DFT results

Compound  System  Theory  Remark  Result
rutile TiO2 with 1 Lu for Ti and 1 F for O in 8 formula units  lowest arrangement found, stress-free, space group Imm2  r2SCAN+rVV10  not checked against measurements  mean Lu–X distance (X = bonded atom) 2.135 Å; length of the shortest bond to any lutetium atom 2.102 Å; ECN of Lu 6; maximum Lu displacement from the ideal position 0.07 Å; mean Ti–X distance (X = bonded atom) 1.945 Å; length of the shortest bond to any titanium atom 1.790 Å
Lu-doped anatase TiO2 with 2 Lu substituting for Ti and 1 oxygen vacancy per 16 formula units  stress-free P1 structure, lowest-energy arrangement identified  r2SCAN+rVV10  not checked against measurements  mean Lu–X distance (X = bonded atom) 2.151 Å; ECN of Lu 5.7; mean Ti–X distance (X = bonded atom) 1.934 Å; ECN of Ti 5.7